## Bi3GaS6 [Cmc21], at 300 K
r2SCAN+rVV10 results
median mean free path (MFP) of heat-conducting phonons: 9.4 nm
median group velocity of heat-carrying phonons: 1.5 km/s
median lifetime of the phonons responsible for heat conduction: 6.1 ps

## Cr1 Mn1 Rb2 S4 [#70], at 300 K
r2SCAN+rVV10 results
median mean free path (MFP) of heat-conducting phonons: 4.6 nm
median group velocity of heat-carrying phonons: 1.8 km/s
median lifetime of the phonons responsible for heat conduction: 2.3 ps

## F1 Na3 O9 Si3 Sn1 [#12], at 300 K
DFT (r2SCAN) results
median mean free path (MFP) of heat-conducting phonons: 16 nm
median group velocity of heat-carrying phonons: 3.0 km/s
median lifetime of the phonons responsible for heat conduction: 5.5 ps

## BaSrAuAs [F-43m], at 300 K
r2SCAN+rVV10 results
median mean free path (MFP) of heat-conducting phonons: 3.9 nm
median group velocity of heat-carrying phonons: 1.5 km/s
median lifetime of the phonons responsible for heat conduction: 2.9 ps

## Y3ScO6 [R-3], at 600 K
DFT (r2SCAN) results
median mean free path (MFP) of heat-conducting phonons: 41 nm
median group velocity of heat-carrying phonons: 3.5 km/s
median lifetime of the phonons responsible for heat conduction: 10 ps

## Ba3Te4O11 [P-1], at 300 K
DFT (r2SCAN) results
median mean free path (MFP) of heat-conducting phonons: 13 nm
median group velocity of heat-carrying phonons: 1.6 km/s
median lifetime of the phonons responsible for heat conduction: 6.0 ps

## Ni7 Pt1 Si8 [#2], at 600 K
DFT (r2SCAN) results
median mean free path (MFP) of heat-conducting phonons: 27 nm
median group velocity of heat-carrying phonons: 3.6 km/s
median lifetime of the phonons responsible for heat conduction: 7.0 ps

## Ca3 O18 Sc2 Se6 [#167], at 300 K
DFT (r2SCAN) results
median mean free path (MFP) of heat-conducting phonons: 23 nm
median group velocity of heat-carrying phonons: 2.5 km/s
median lifetime of the phonons responsible for heat conduction: 6.9 ps